Calculated properties

Within r2SCAN meta-GGA, tetragonal NbRh$_{2}$Cu (P4/mmm) is found to have an elastic constant C$_{11}$ of 339 GPa, an elastic constant C$_{12}$ of 166 GPa, an elastic constant C$_{13}$ of 200 GPa, an elastic constant C$_{33}$ of 345 GPa, an elastic constant C$_{44}$ of 128 GPa and an elastic constant C$_{66}$ of 138 GPa.
rhombohedral RaCo$_{3}$V$_{2}$O$_{8}$(OH)$_{2}$ (R-3m) was studied in r2SCAN+U, where its effective valence band density of states (300 K) equals 7.4e+19 cm^-3, its E(VB) − E(VB−1) in the spin channel of the valence-band maximum equals 0.18 eV and its energy distance to the opposite-spin VBM equals 0.24 eV.
Ag8As (I4/mmm) was studied in r2SCAN meta-GGA, where its Bader volume averaged over Ag sites equals 17.2 Å3 and its Bader volume averaged over As sites equals 19.7 Å3.
rhombohedral NaPaS$_{3}$ (R-3) was studied in r2SCAN+rVV10, where its electron density-of-states effective mass equals 11 m_e, its effective conduction band density of states (300 K) equals 8.9e+20 cm^-3, its energy separation to the next conduction band equals 0.02 eV, its hole mass equals 4.4 m_e, its density-of-states mass m$_{d}$* for holes equals 12 m_e and its effective valence band density of states (300 K) equals 1.1e+21 cm^-3.
Within r2SCAN+U, cubic EuNiAmSbO$_{6}$ (F-43m) is found to have a calculated band gap with SOC of 0.00 eV.
Within r2SCAN meta-GGA, tetragonal Ca$_{2}$Ag$_{2}$Sn (P4/mbm) is found to have a real part ε$_{1}$ of the complex permittivity for 633 nm light of -6.3 and an imaginary part of the dielectric constant at a wavelength of 633 nm of 15.
monoclinic C$_{15}$H$_{10}$KNO$_{5}$ (P2$_{1}$) was studied in r2SCAN+rVV10, where its elastic constant C$_{46}$ equals -1.5 GPa.
Within r2SCAN meta-GGA, trigonal Sc$_{3}$Co$_{8}$Sn (P3m1) is found to have an average Bader charge of Sc of 1.49 e, an average Bader charge of Co of -0.54 e and an average Bader charge of Sn of -0.14 e.
Ba3LaScS6 (R-3c) was studied in r2SCAN+rVV10 shifted to the HSE06 gap, where its photon energy hν at the 1 per micron onset of direct absorption equals 3.04 eV, its calculated energy difference ΔE (absorption onset minus band gap) equals 0.06 eV, its photon energy hν at the 10 per micron onset of direct absorption equals 3.21 eV, its direct contribution to the absorption coefficient at 589 nm equals 0.00 per μm and its maximum theoretical PV efficiency for a 0.5-micrometer-thick absorber (direct absorption only) equals 4.0 %.
Within r2SCAN meta-GGA, monoclinic TiPd$_{2}$Au$_{3}$ (P2$_{1}$/m) is found to have a principal EFG component V$_{zz}$ at the Ti site of 1.64 ×10²¹ V/m², an asymmetry parameter of the electric field gradient at Ti of 0.89, a magnitude of C$_{Q}$(Ti) of 9.78 MHz and a highest nuclear quadrupole resonance frequency of titanium of 1.92 MHz.
monoclinic YAgSe$_{2}$ (Cm) was studied in r2SCAN shifted to the HSE06 gap, where its calculated energy difference ΔE (absorption onset minus band gap) equals 1.01 eV, its photon energy hν at the 10 per micron onset of direct absorption equals 3.01 eV, its direct contribution to the absorption coefficient at 589 nm equals 0.00 per μm and its maximum theoretical PV efficiency for a 0.5-micrometer-thick absorber (direct absorption only) equals 6.5 %.
Within r2SCAN+rVV10, monoclinic C$_{2}$H$_{3}$F$_{2}$NO (P2$_{1}$/c) is found to have a convex hull distance ΔE$_{hull}$ of 193 meV atom⁻¹, a cohesive energy E$_{c}$ of 4.44 eV/atom and a volumetric mass density of 1.97 g/cm3.
Within r2SCAN meta-GGA, orthorhombic AcAsO (Cmcm) is found to have a plasma energy of 3.52 eV, a square root of the mean-square Fermi velocity of 7.76 ×10⁵ m/s, a ρ·λ of 34.6 ×10⁻¹⁶ Ω m², a minimum unscreened plasma frequency of 0.35 eV, a largest principal plasma frequency of 5.58 eV and a ρλ along the most favorable axis of 15.9 ×10⁻¹⁶ Ω m².
La6PtO12 (R-3) was studied in r2SCAN meta-GGA, where its magnitude of the Pt spin magnetic moment with spin-orbit coupling equals 0.48 μ_B and its total spin magnetization with SOC equals 1.60 μB per formula unit.
Within r2SCAN meta-GGA, monoclinic Ba$_{2}$Ca$_{2}$Ga$_{3}$ (C2/m) is found to have a volumetric mass density of 3.94 g/cm3.
monoclinic KHgBe$_{2}$F$_{8}$ (C2/m) was studied in r2SCAN meta-GGA, where its net spin moment equals 0.00 μB per atom.